DFT results

We ran HSE on a (100)-oriented CoSnTi surface (Pnma) (12.4 Å thick layer) and found that its electron work function is 4.17 eV.

When a (001)-oriented In2PdSc surface (Cmcm) (14.5 Å thick layer) is calculated with r2SCAN+D3(BJ)-ATM, the electron work function is 4.07 eV.